{"compound": "Zn2Cu3Mg", "space_group": "P4/mmm", "method": "DFT (r2SCAN)", "shear modulus G [GPa]": 45.6, "elastic modulus (E) [GPa]": 120}
{"compound": "tungsten sulfoselenide", "space_group": "P-3m1", "method": "r²SCAN+D4", "shear modulus G [GPa]": 38, "elastic modulus (E) [GPa]": 93}
{"compound": "Ca7O6S", "space_group": "R-3", "method": "DFT (r2SCAN)", "shear modulus G [GPa]": 69, "elastic modulus (E) [GPa]": 168}
{"compound": "AlTaN2", "space_group": "P63/mmc", "method": "DFT (r2SCAN)", "shear modulus G [GPa]": 252, "elastic modulus (E) [GPa]": 598}
{"compound": "IrCdSr2O6", "space_group": "P2_1/c", "method": "DFT (r2SCAN)", "shear modulus G [GPa]": 49, "elastic modulus (E) [GPa]": 130}
{"compound": "NbCa4Li3Si4", "space_group": "P-43m", "method": "DFT (r2SCAN)", "shear modulus G [GPa]": 25, "elastic modulus (E) [GPa]": 64}
{"compound": "ditellurium pentoxide", "space_group": "C2/c", "method": "r²SCAN+rVV10", "shear modulus G [GPa]": 48, "elastic modulus (E) [GPa]": 116}
{"compound": "PdGeTe", "space_group": "P2_13", "method": "r²SCAN+rVV10", "shear modulus G [GPa]": 44, "elastic modulus (E) [GPa]": 116}
{"compound": "Cr3Ni2TlCsO12", "space_group": "P2_13", "method": "r²SCAN+U", "shear modulus G [GPa]": 35, "elastic modulus (E) [GPa]": 87}
{"compound": "silver metavanadate", "space_group": "Pm", "method": "r²SCAN+U", "shear modulus G [GPa]": 25, "elastic modulus (E) [GPa]": 65}
{"compound": "Cs2CdGeSe4", "space_group": "C2/c", "method": "r²SCAN+rVV10", "shear modulus G [GPa]": 8, "elastic modulus (E) [GPa]": 23}
{"compound": "Co3BeSi4", "space_group": "I-4m2", "method": "DFT (PBEsol)", "shear modulus G [GPa]": 86, "elastic modulus (E) [GPa]": 226}